amorphous In-Ga-Zn oxide (In:Ga:Zn = 2:3:1), O atom (bonded to 3 Ga at 1.85 to 2.00 Å), defect-free, quenched sample 4 by r2SCAN with semicore states (remark: such values missed their lab check; a learned potential made the glass) → quadrupole coupling C_Q of ¹⁷O 5.89 MHz
the gas-phase dissociation SbMe2(OiPr)⁻ → SbMe2 + OiPr⁻ by ωB97M-V//ωB97X-D3(BJ) (remark: not checked against measurements; the ion is at best metastable) → dissociation energy at 0 K 1.05 eV